O-vacancy defect in an a-Ga-Zn-O film composition of Ga:Zn = 1:2 (atomic) (N = 156 atoms, sample 3, E_F − E_CBM = 0, with respect to ½O₂) was studied in DD-PBE0 (remark: a learned potential made the glass; not checked against measurements; corrected for the glass's own relaxation), where its defect formation energy at the lowest-energy site, q = +2 equals 4.37 eV.
H interstitial defect in amorphous SnO₂ (N = 156 atoms, sample 5, E_F − E_CBM = 0, with respect to ½H₂) was studied in DFT (r2SCAN) (remark: a learned potential made the glass; not checked against measurements; the trap may ionise in a larger cell), where its lowest formation energy over all sites for a hydroxyl next to two trapped electrons at charge -1 equals -0.23 eV.
Within DD-PBE0, interstitial H in a non-crystalline In-W-Zn mixed oxide (In:W:Zn = 3:1:2 by moles of metal) (N = 155 atoms, sample 5, E_F − E_CBM = 0, with respect to ½H₂) (remark: a learned potential made the glass; not checked against measurements; includes a lasting rearrangement of the glass) is found to have a lowest formation energy over all sites for a hydroxyl next to two trapped electrons at charge -1 of -1.82 eV.
Within HSE06 (relaxed in HSE06), H at an interstitial site in amorphous In-Zn oxide (In:Zn = 1:2 at. ratio) (N = 156 atoms, sample 5, E_F − E_CBM = 0, with respect to ½H₂) (remark: a learned potential made the glass; not checked against measurements; includes a lasting rearrangement of the glass) is found to have a lowest formation energy over all sites for a hydroxyl next to two trapped electrons at charge -1 of 0.20 eV.
Within hybrid DFT (HSE06), interstitial H in a non-crystalline In-Sn-Zn mixed oxide (In:Sn:Zn = 3:1:2 by moles of metal) (N = 145 atoms, sample 6, E_F − E_CBM = 0, with respect to ½H₂) (remark: a learned potential made the glass; not checked against measurements) is found to have a defect formation energy at the lowest-energy site, q = +1 of -1.26 eV and a formation energy of the charge -1 defect at its most stable site, with only hydrides counted in the -1 state of 1.05 eV.
Within HSE06 (relaxed in HSE06), interstitial H in a non-crystalline In-Hf-Zn mixed oxide (In:Hf:Zn = 3:1:2 by moles of metal) (N = 145 atoms, sample 2, E_F − E_CBM = 0, with respect to ½H₂) (remark: a learned potential made the glass; not checked against measurements) is found to have a defect formation energy at the lowest-energy site, q = +1 of -0.74 eV, a formation energy of the charge -1 defect at its most stable site, with only hydrides counted in the -1 state of 0.60 eV and a lowest formation energy over all sites for a hydroxyl next to two trapped electrons at charge -1 of 0.42 eV.